{"compound": "HfCo6Zn5", "system": "(010)-oriented slab, about 12 Å thick ({110} on the underlying cubic axes), with In for the outermost Zn", "method": "N12", "DOS within ~0.2 eV of EF [states/eV per atom]": 0.972}
{"compound": "TaNbC2(101)", "space_group": "I41/amd, no. 141", "system": "4.0 Å film", "method": "optB88-vdW", "DOS within ~0.2 eV of EF [states/eV per atom]": 0.359}
{"compound": "TiPt4(001)", "space_group": "Imma, no. 74", "system": "14.0 Å film", "method": "GGA-PBEsol", "DOS within ~0.2 eV of EF [states/eV per atom]": 0.892}
{"compound": "Pd5Ag", "space_group": "P4/mmm, no. 123", "method": "r²SCAN", "DOS within ~0.2 eV of EF [states/eV per atom]": 1.594}
{"compound": "MnFe3Ni2", "space_group": "P4mm", "system": "(110) surface, 4.0 Å film", "method": "GGA-PBEsol", "DOS within ~0.2 eV of EF [states/eV per atom]": 1.096, "spin polarization around the Fermi energy [%]": -68.40, "largest local spin magnetic moment μ_spin [μB]": 3.498}
{"compound": "TaPt5(100)", "space_group": "Cmmm, no. 65", "system": "9.8 Å film", "method": "r2SCAN+SOC", "DOS within ~0.2 eV of EF [states/eV per atom]": 0.727}
{"compound": "RuPt(10-11)", "space_group": "R-3m, no. 166", "system": "4.7 Å film", "method": "r²SCAN", "DOS within ~0.2 eV of EF [states/eV per atom]": 1.201}
{"compound": "SrCoNi2(11-20)", "space_group": "R-3m, no. 166", "system": "8.0 Å film", "method": "r²SCAN", "DOS within ~0.2 eV of EF [states/eV per atom]": 0.774, "spin polarization around the Fermi energy [%]": -54.49, "largest local spin magnetic moment μ_spin [μB]": 2.036}